Computed values

At the rev-vdW-DF2 level, Cl in place of one N atom 4.8 Å below the N-terminated ε-TaN(10-11) surface shows a vertical offset of Cl above the highest atoms of the clean substrate of -4.78 Å, a Cl offset from the lattice site of 0.12 Å, a d$_{min}$(Cl–Ta) of 2.24 Å, a Bader net atomic charge Q(Cl) of -0.94 e and a max. host atom displacement of 0.29 Å.

According to rev-vdW-DF2, atomic Cl on the stepped Mo(321) surface (1.8 Cl atoms per nm², energetically preferred site) has a vertical offset of Cl above the highest atoms of the clean substrate of 2.07 Å, a d$_{min}$(Cl–Mo) of 2.45 Å and a Bader net atomic charge Q(Cl) of -0.58 e.

According to rev-vdW-DF2, one chlorine atom incorporated on the aluminum sublattice of RhAl at 2.2 Å below the Al/Rh-terminated (110) face has a vertical offset of Cl above the highest atoms of the clean substrate of -1.79 Å, a Cl offset from the lattice site of 0.39 Å, a d$_{min}$(Cl–Rh) of 2.28 Å, a Bader net atomic charge Q(Cl) of -0.41 e and a max. host atom displacement of 0.16 Å.

At the rev-vdW-DF2 level, Cl in place of one Ti atom 4.2 Å below the TiN(100) surface (remark: run without spin, though it may be magnetic) shows a vertical offset of Cl above the highest atoms of the clean substrate of -3.60 Å, a Cl offset from the lattice site of 0.65 Å, a d$_{min}$(Cl–N) of 2.19 Å, a d$_{min}$(Cl–Ti) of 2.41 Å, a Bader net atomic charge Q(Cl) of -0.45 e and a max. host atom displacement of 0.73 Å.

At the rev-vdW-DF2 level, an interstitial Cl atom beneath the Al$_3$Ta(110) surface with Al termination (1.4 Cl/nm², most stable site at a depth of 2.15–5 Å) (remark: metastable, as a structure with a displaced host atom lies over 1 eV lower) shows a vertical offset of Cl above the highest atoms of the clean substrate of -3.22 Å, a d$_{min}$(Cl–Al) of 2.20 Å, a d$_{min}$(Cl–Ta) of 2.31 Å and a Bader net atomic charge Q(Cl) of -1.36 e.

According to rev-vdW-DF2, Cl-substituted hexagonal MoSi$_2$(10$\bar{1}$1) (one Mo site, 1.7 Å below the Si-terminated surface) (structural relaxation displaces chlorine from the site) (remark: a host atom moved far off its site; metastable, as a structure with a displaced host atom lies lower) has a vertical offset of Cl above the highest atoms of the clean substrate of 0.18 Å, a Cl offset from the lattice site of 2.29 Å, a d$_{min}$(Cl–Si) of 2.35 Å, a d$_{min}$(Cl–Mo) of 2.53 Å, a Bader net atomic charge Q(Cl) of -0.65 e and a max. host atom displacement of 1.30 Å.

At the rev-vdW-DF2 level, Cl in place of one Ni atom 3.8 Å below the Si-terminated NiSi2(111) surface (Cl relaxes off the site) shows a vertical offset of Cl above the highest atoms of the clean substrate of -2.76 Å, a Cl offset from the lattice site of 1.21 Å, a d$_{min}$(Cl–Si) of 2.16 Å, a Bader net atomic charge Q(Cl) of -0.95 e and a max. host atom displacement of 0.84 Å.

According to rev-vdW-DF2, the Cl_Cu defect 5.4 Å below the Cu(100) surface has a vertical offset of Cl above the highest atoms of the clean substrate of -5.28 Å, a Cl offset from the lattice site of 0.08 Å, a d$_{min}$(Cl–Cu) of 2.59 Å, a Bader net atomic charge Q(Cl) of -0.55 e and a max. host atom displacement of 0.17 Å.

At the rev-vdW-DF2 level, Cl substituting for one Ti atom 4.6 Å beneath the Si/Ti-terminated (131) surface of C54 TiSi$_2$ (a < b < c setting, Cl relaxes off-site) (remark: a host atom moved far off its site; metastable, as a structure with a displaced host atom lies lower) shows a vertical offset of Cl above the highest atoms of the clean substrate of -3.72 Å, a Cl offset from the lattice site of 1.12 Å, a d$_{min}$(Cl–Si) of 2.49 Å, a d$_{min}$(Cl–Ti) of 2.49 Å, a Bader net atomic charge Q(Cl) of -0.77 e and a max. host atom displacement of 1.26 Å.

According to rev-vdW-DF2, the Cl adatom on Rh(100) (1.7 Cl atoms per nm², energetically preferred site) has a vertical offset of Cl above the highest atoms of the clean substrate of 1.62 Å, a d$_{min}$(Cl–Rh) of 2.52 Å and a Bader net atomic charge Q(Cl) of -0.39 e.